Simulation summary

compound; symmetry; functional; remark; result
monoclinic RhSbAs; P21/c, monoclinic; r²SCAN with spin–orbit coupling; The undoped crystal's own electrons and holes change the coefficient by 10 μV/K or more up to 10¹⁹ per cm³ at 600 K and up to 10²⁰ at 900 K, and the second set's often at heavier doping and lower temperature too. Those values hang on the gap, and on giving electrons and holes the same relaxation time. r2SCAN usually makes a gap too narrow. HSE06 gives these bands a gap of 0.59 eV; "undoped σ/τ along the least conducting axis at 300 K 0.00082 ×10¹⁸ per Ω m s; undoped σ/τ along the least conducting axis at 600 K 0.13 ×10¹⁸ per Ω m s; undoped σ/τ along the least conducting axis at 900 K 1.1 ×10¹⁸ per Ω m s"
cubic CdO2; Pa-3; r²SCAN with spin–orbit coupling; -; intrinsic σ/τ at 900 K 0.00017 ×10¹⁸ per Ω m s
orthorhombic Bi2Se2S; Immm, orthorhombic; r²SCAN with spin–orbit coupling; The undoped crystal's own electrons and holes change the coefficient by 10 μV/K or more up to 10¹⁹ per cm³ at 300 K, up to 10²⁰ at 600 K and up to 10²⁰ at 900 K, and the second set's often at heavier doping and lower temperature too. Those values, of which some even have their sign reversed, hang on the gap, and on giving electrons and holes the same relaxation time. r2SCAN usually makes a gap too narrow. HSE06 gives these bands a gap of 0.10 eV; "intrinsic σ/τ at 300 K 0.67 ×10¹⁸ per Ω m s; intrinsic σ/τ at 600 K 3.5 ×10¹⁸ per Ω m s; intrinsic σ/τ at 900 K 9.0 ×10¹⁸ per Ω m s"
rhombohedral ZrBr (zirconium(I) bromide); R-3m, rhombohedral; HSE06 with spin–orbit coupling; -; "intrinsic σ/τ at 300 K 0.62 ×10¹⁸ per Ω m s; intrinsic σ/τ at 600 K 4.4 ×10¹⁸ per Ω m s; intrinsic σ/τ at 900 K 9.4 ×10¹⁸ per Ω m s"